Computed values

| formula | space group | case | functional | net spin within the atom's Voronoi cell [electrons] |
|---|---|---|---|---|
| β-SiC | - | Mo_Si, 3C polytype, charge +1, spin 1/2, about D2d symmetry, nucleus: Si with 4 C at 1.88 to 1.89 Å, 6.18 Å from the atom with the most spin, mean of 8 alike | PBEsol on HSE06 geometries | 0.002 |
| monoclinic HfO₂ | P2₁/c | Ta_Hf-Lu_Hf, charge -1, spin 1/2, about C1 symmetry, nucleus: Lu with 7 O at 2.15 to 2.35 Å, part of the defect, 3.3 Å from the atom with the most spin | DFT-HSE06 | 0.001 |